bare RuAl(110), N atom (bonded to 2 Ru and Al of the surface) of adsorbed atomic N, coverage 1.00 per nm²
functional: r2SCAN+rVV10
d_min(N_ads–Ru_surf): 1.84 Å
maximum N–Ru bond distance to the substrate: 1.85 Å
adsorbate–surface N–Al bond length: 2.02 Å
height relative to the topmost heavy atom of the surface before adsorption: 1.1 Å